Calculated properties

* Au₂AlGe₃As (Pmma, orthorhombic): DFT-r2SCAN D_calc 7.89 g/cc, decomposition energy (negative if stable) 85 meV atom⁻¹, cohesive energy per atom 3.67 eV/atom, total DOS at the Fermi energy 0.15 per eV per atom
* pyrochlore europium hafnate: DFT-HSE06 atomic volume 13.3 Å^3/atom
* RuTeSe (P213), (201) surface: r²SCAN+rVV10 γ_surf 1.49 J m⁻²
* monoclinic Nb₆C₅: DFT-r2SCAN shear modulus of elasticity 159 GPa, elastic modulus 395 GPa
* krautite (MnHAsO₄·H₂O): r²SCAN+U+rVV10 largest local moment 4.25 Bohr magnetons, magnetization 0.00 T, magnetic energy difference ΔE = E_other − E_FM (lowest-energy other order) -4 meV per magnetic atom
* Cu₂Te₃ (C2/m, monoclinic): RPBE (remark: on (001)) electrochemical double layer capacitance per unit area at the RPBE level 13.6 μF/cm², RPBE potential of zero charge U_PZC -0.04 V
* ReIr4 (I4/m), (121) surface: DFT-r2SCAN γ_surf 2.62 J m⁻²
* Pd₃S₂ (R32, rhombohedral): RPBE (remark: on (10−14)) electrochemical double layer capacitance per unit area at the RPBE level 13.2 μF/cm², RPBE potential of zero charge U_PZC 0.42 V
* Li₄Mg₂₄Zn₈Hf₃O₄₀ (P1, triclinic): DFT-HSE06 theoretical direct band gap 5.12 eV
* Zr9C3As4N3 (R3m): DFT-r2SCAN net magnetization 0.00 μB per atom
* MoGa₆Al₇Sb₆As₇N (R3, rhombohedral): r²SCAN+rVV10 shear modulus of elasticity 34 GPa, elastic modulus 89 GPa
* Li₅In₂SbTe₂S₆ (P2, monoclinic): r²SCAN+rVV10 shear modulus of elasticity 15 GPa, elastic modulus 39 GPa
* TiTa₂WP₄ (Pmm2, orthorhombic): DFT-r2SCAN D_calc 9.76 g/cc, decomposition energy (negative if stable) 29 meV atom⁻¹, cohesive energy per atom 6.19 eV/atom, total DOS at the Fermi energy 0.11 per eV per atom
* CsRb(SH)(SeH) (P4, tetragonal): derived from HSE06, and from the study of self-trapping (r²SCAN+rVV10, with the carrier's self-interaction removed), with any spin-orbit correction theoretical band gap (including any spin-orbit correction) minus the self-trapped hole level depth 2.42 eV
* RbHf₂TaN₄ (P-6m2, hexagonal): DFT-r2SCAN ΔE_f -1.46 eV/atom
* BeGa23Nb5PO48 (P1): DFT-r2SCAN ΔE_f -2.22 eV/atom
* Na₃GaO(O₂)₂ (P-1, triclinic): DFT-r2SCAN ΔE_f -1.30 eV/atom
* GaTiO₃ (C2/m, monoclinic): DFT-r2SCAN largest local moment 0.67 Bohr magnetons, magnetization 0.00 T, magnetic energy difference ΔE = E_other − E_FM (lowest-energy other order) -3 meV per magnetic atom
* NiPdAl2Si2 (P-4m2), neutral Ni vacancy: DFT-r2SCAN vacancy-induced change in total magnetic moment 0.00 Bohr magnetons
* (22-1)-oriented Cs₃BiO surface (Cm, monoclinic): r²SCAN+rVV10 (remark: may be polar) γ_surf 0.31 J m⁻²
* V₃₁O₄₉ (P1, triclinic): DFT-r2SCAN largest local moment 1.53 Bohr magnetons, magnetization 0.00 T, magnitude of the spin polarization at the Fermi level 0.00 %, magnetic energy difference ΔE = E_other − E_FM (lowest-energy other order) -13 meV per magnetic atom
* niobium iron antimonide (F-43m, cubic): DFT-r2SCAN bulk modulus B_0 179 GPa
* BaZnSi (P-6m2, hexagonal): DFT-r2SCAN mean energy for a set of vacant lattice sites 1.74 eV
* (021)-oriented MnFe₄Ga surface (P-1, triclinic): DFT-r2SCAN γ_surf 2.04 J m⁻²
* (201)-oriented LaMgAl₃C₂N₂ surface (C2/m, monoclinic): DFT-r2SCAN (remark: on (201), C next to La, H to N) final-state energy for CH₄ dissociation onto adjacent sites (r2SCAN) -0.05 eV
* Zn3Ga8O3N8HF (Cmc21): HSE06+D3 atomic volume 11.2 Å^3/atom
* lithium aluminum telluride (P-4m2, tetragonal): r²SCAN+rVV10 ΔE_f -0.80 eV/atom
* (100)-oriented PbInTeI surface (C2/m, monoclinic): r²SCAN+rVV10 γ_surf 0.22 J m⁻²
* La₃YSi₄O₁₃ (P-1, triclinic), neutral silicon-site vacancy (VSi): DFT-r2SCAN vacancy-induced change in total magnetic moment 0.00 Bohr magnetons
* Ti₅GeO₁₂ (I-4m2, tetragonal): r²SCAN+U ΔE_f -3.05 eV/atom
* (101)-oriented NaSr₅Zn₆O₁₂ surface (P2₁, monoclinic): DFT-r2SCAN γ_surf 0.85 J m⁻²
* Ir2SiO5 (P-1): DFT-HSE06 theoretical band gap 2.50 eV